## Cu2ZnSiTe2Se2 (C2)
HSE06 hybrid DFT results
cell volume per atom: 24.1 Å³ per atom

## Hf6N (P-31c), (0001) face
r2SCAN meta-GGA results
work function: 4.46 eV

## In2Ti2O7 (C2/m)
r2SCAN meta-GGA results
E_f: -2.63 eV/atom

## La2NiAl6Si4 (R-3m)
r2SCAN meta-GGA results
average energy of a set of vacancies: 1.44 eV

## CsCdInF6 (Pnma), no spin
r2SCAN meta-GGA results
ρ: 4.85 g/cm^3
atomisation energy per atom: 3.84 eV/atom

## Ti5NbMn4 (P4/mmm), (100) face, no spin
r2SCAN meta-GGA results
surface energy γ: 2.63 J/m2

## Sr2Bi2Se5 (Pnma)
r²SCAN+rVV10 results
E_f: -1.27 eV/atom

## Ba2Pd9Sb3 (C2/c)
r2SCAN meta-GGA results
shear elastic modulus: 29 GPa
modulus of elasticity: 78 GPa

## Ba2Ge (Pnma), (100) face
r2SCAN meta-GGA results
surface energy γ: 0.51 J/m2

## Al2TeSe2 (I4_1md), neutral aluminum vacancy defect, Al-rich
r2SCAN meta-GGA results
formation enthalpy: 3.67 eV

## SrZrTeO6 (P312)
HSE06 hybrid DFT results
calculated minimum direct energy gap: 4.72 eV
calculated Eg^SOC: 4.65 eV
ρ: 5.00 g/cm^3
energy relative to the most stable decomposition products: 15 meV atom⁻¹

## Ag2MgGeO4 (I-4)
HSE06 hybrid DFT results
calculated E_gap: 1.99 eV

## NbMnB3 (Cmcm)
r2SCAN meta-GGA results
bulk modulus: 258 GPa

## LuBiO2 (R-3m)
r2SCAN meta-GGA results
minimum swap energy ΔE_swap over pairs of unlike atoms: 3.16 eV

## Sc2(HPO3)3 (Pnma)
a fit to the RPA's screening (on r²SCAN's bands) results
screening parameter: 1.35 Å⁻¹

## Ti5Rh6Al (Immm), (012) face
r2SCAN meta-GGA results
surface energy γ: 2.18 J/m2

## PdRh2Se4 (C2/m)
r²SCAN+rVV10 results
cell volume per atom: 18.9 Å³ per atom

## CrB-type ScGa
DFT (PBEsol) results
bulk modulus: 83 GPa

## TaGe (P2_13), face: (1 1 0), rich: Ge
r2SCAN meta-GGA results
(110) surface energy γ for the lowest-energy termination at the germanium-rich limit: 1.37 J/m2

## BGGSe (BaGa2GeSe6) (P1)
r2SCAN meta-GGA results
ε∞ (r2SCAN): 6.61

## CdZnGe2P4 (I-4), In on Ge's site
r²SCAN, against HSE06's band edges results
acceptor level above the VBM: 0.08 eV
trap depth of the deepest defect level, relative to the nearest band edge: 0.08 eV

## M-fergusonite lutetium niobate, silicon-on-niobium substitution
r²SCAN, against HSE06's band edges results
acceptor level above the VBM: 1.28 eV
trap depth of the deepest defect level, relative to the nearest band edge: 1.28 eV
defect-related photoluminescence (PL) peak energy: 2.59 eV
classical capture barrier: 1.23 eV

## Ta3W5 (Im-3m), interstitial Cl
r2SCAN meta-GGA results
binding energy Eb of one inserted Cl atom: -5.37 eV
relaxation volume Ω_rel of an interstitial chlorine atom: 19.4 Å3
change in total magnetization of the cell upon insertion of one Cl atom: 0.00 Bohr magnetons

## Sc2ZrCo (Cmcm), (001) face, no spin
r2SCAN meta-GGA results
work function: 3.21 eV